DFT results

Q: What does r2SCAN+rVV10 give for Hf2Ta3NbC6 [P2/m]?
A: The density of states within about 0.4 eV of the Fermi level is 0.281 states/eV per atom.

Q: What does optB88-vdW give for a Hf atom occupying a Zr lattice site in orthorhombic ordered Zr0.5Ti0.5Si2 [F222] (25% Hf)?
A: The density of states within about 0.4 eV of the Fermi level is 0.354 states/eV per atom.

Q: What does PBE+D3(BJ) give for a neutral S-on-Se antisite (next to 3 W) in NbWS2Se2 [P3m1] (24-atom cell) (remark: doubtful)?
A: The density of states within about 0.4 eV of the Fermi level is 0.380 states/eV per atom.

Task: estimate the GGA-PBEsol result for monoclinic FeNi3B4 [Pm].
Answer: density of states within about 0.4 eV of the Fermi level 0.423 states/eV per atom, spin polarisation near the Fermi level -7.17 % and largest spin moment on one atom 0.593 μB

Task: estimate the GGA-PBEsol result for Pb substituting for Zr (next to 2 C and 4 N) in Zr4CN3 [Pm-3m] (12.5% Pb).
Answer: density of states within about 0.4 eV of the Fermi level 0.317 states/eV per atom

Task: estimate the GGA-PBE result for a Zr atom occupying a Nb lattice site in hexagonal ordered Ta0.5Nb0.5N [P-6m2] (1 in 9) (remark: doubtful).
Answer: density of states within about 0.4 eV of the Fermi level 0.165 states/eV per atom

Q: What does optB88-vdW give for HfSiTe [P4/nmm]?
A: The density of states within about 0.4 eV of the Fermi level is 0.232 states/eV per atom.

Q: What does r²SCAN give for P substituting for Si (site 2 of 3) in NbSi3C4 [P3m1] (1 in 12) (remark: doubtful: the average over energy may be far from the value at the Fermi level itself, and can even change the other way)?
A: The density of states within about 0.4 eV of the Fermi level is 0.239 states/eV per atom.

Task: estimate the LDA result for an Al atom occupying a Si lattice site (site 5 of 5) in monoclinic ordered TiGe0.25Si1.75 [C2] (14.3% Al).
Answer: density of states within about 0.4 eV of the Fermi level 0.427 states/eV per atom

Task: estimate the GGA-PBEsol result for monoclinic ordered Hf0.5Ti0.5IrSi2 [Pm].
Answer: density of states within about 0.4 eV of the Fermi level 0.505 states/eV per atom

Task: estimate the GGA-PBEsol result for an atomically thin sheet of Ta3BrCl7 (remark: doubtful: the average over energy may be far from the value at the Fermi level itself, and can even change the other way).
Answer: density of states within about 0.4 eV of the Fermi level 0.248 states/eV per atom

Task: estimate the r²SCAN result for a Mn atom occupying a Ti lattice site in C54 titanium disilicide [Fddd] (1 in 12).
Answer: density of states within about 0.4 eV of the Fermi level 0.325 states/eV per atom

Task: estimate the r²SCAN result for a Cd atom occupying a Mg lattice site in tetragonal ordered Mg0.5Zn0.5Ag3 [P4/mmm] (1 in 4).
Answer: density of states within about 0.4 eV of the Fermi level 0.269 states/eV per atom

Q: What does r2SCAN+rVV10 give for hexagonal TaMoS4 [P-6m2]?
A: The density of states within about 0.4 eV of the Fermi level is 0.320 states/eV per atom.

Task: estimate the GGA-PBE result for neutral Hf on the W site in cubic ordered Hf0.5Ti0.5W2 [F-43m] (24-atom cell).
Answer: density of states within about 0.4 eV of the Fermi level 0.557 states/eV per atom

Task: estimate the rev-vdW-DF2 result for a Pd atom occupying a Ni lattice site (6-fold site) in cubic Hf4Ni7Ge6 [Im-3m] (7.14% Pd).
Answer: density of states within about 0.4 eV of the Fermi level 0.733 states/eV per atom

Task: estimate the rev-vdW-DF2 result for a Co atom occupying a Ru lattice site in tetragonal LaRu2Al2B [P4/mmm] (1 in 8).
Answer: density of states within about 0.4 eV of the Fermi level 0.427 states/eV per atom

Q: What does r2SCAN+rVV10 give for orthorhombic PdCoIr2Si8 [Cmmm]?
A: The density of states within about 0.4 eV of the Fermi level is 0.255 states/eV per atom.

Task: estimate the GFN1-xTB (tight binding) result for a Sb atom occupying a Ti lattice site in a sheet of titanium diselenide (under +3% of biaxial strain in its plane, 14.3% Sb).
Answer: density of states within about 0.4 eV of the Fermi level 0.864 states/eV per atom

Task: estimate the GGA-PBEsol result for neutral Ge on the Si site (next to 5 Ge, 4 Mo and 1 W) in tetragonal ordered W0.5Mo0.5GeSi [P4mm] (24-atom cell).
Answer: density of states within about 0.4 eV of the Fermi level 0.196 states/eV per atom

Task: estimate the GGA-PBEsol result for monoclinic ZrTaNb4N6 [Cm].
Answer: density of states within about 0.4 eV of the Fermi level 0.308 states/eV per atom and energy of mixing from TaNb2N3 and ZrNb2N3 in the Amm2 structure 7.003 meV/atom

Task: estimate the GGA-PBEsol result for the neutral H interstitial in monoclinic HfZr4C2N3 [Cm] (30-atom cell).
Answer: density of states within about 0.4 eV of the Fermi level 0.256 states/eV per atom

Task: estimate the GGA-PBE result for B substituting for Si (site 1 of 3) in CSi5 [C2/m] (2.5% B).
Answer: density of states within about 0.4 eV of the Fermi level 0.098 states/eV per atom

Q: What does r²SCAN give for the neutral H interstitial in orthorhombic titanium monosilicide [Cmmm] (32-atom cell)?
A: The density of states within about 0.4 eV of the Fermi level is 0.530 states/eV per atom.